formula, space group, system, functional, remark, result
bixbyite indium sesquioxide, -, point defect Se_O, r²SCAN, -, Bader charge of the Se atom in charge state +6 2.04 e; Bader charge of the Se atom in charge state +4 0.95 e; Bader charge of the Se atom in charge state +2 -0.08 e; Bader charge of the Se atom in charge state 0 -0.83 e
cubic Y2O3, Ia-3, Se on O's site, r²SCAN, -, Bader charge of the Se atom in charge state +6 1.92 e; Bader charge of the Se atom in charge state +4 0.79 e; Bader charge of the Se atom in charge state +2 -0.33 e; Bader charge of the Se atom in charge state 0 -1.29 e
rutile titania, P4_2/mnm, point defect Se_O, r²SCAN, -, Bader charge of the Se atom in charge state +6 2.06 e; Bader charge of the Se atom in charge state +4 1.19 e; Bader charge of the Se atom in charge state 0 -0.68 e
germanium, -, point defect Se_Ge, r²SCAN, -, Bader charge of the Se atom in charge state +2 -0.56 e; Bader charge of the Se atom in charge state +1 -0.53 e; Bader charge of the Se atom in charge state 0 -0.49 e
rhombohedral IGZO, R3m, "point defect Se_O, substitutional site 3a, first coordination shell 1 × Ga and 3 × Zn, average site-to-neighbour distance 1.98 Å", r²SCAN, -, Bader charge of the Se atom in charge state +6 2.05 e; Bader charge of the Se atom in charge state +2 -0.04 e; Bader charge of the Se atom in charge state +1 -0.56 e; Bader charge of the Se atom in charge state 0 -0.87 e
tetragonal zirconium oxide, -, point defect Se_O, r²SCAN, this charge state isn't settled, Bader charge of the Se atom in charge state +6 1.98 e; Bader charge of the Se atom in charge state +2 -0.04 e; Bader charge of the Se atom in charge state 0 -1.03 e; Bader charge of the Se atom in charge state -2 -1.04 e; Bader charge of the Se atom in charge state -4 -1.10 e
B-tantalum(V) oxide, -, "point defect Se_O, Wyckoff position 8f, coordinated by 2 Ta at 1.92 Å on average", r²SCAN, -, Bader charge of the Se atom in charge state +6 2.14 e; Bader charge of the Se atom in charge state +4 1.20 e; Bader charge of the Se atom in charge state +2 0.09 e; Bader charge of the Se atom in charge state 0 -0.76 e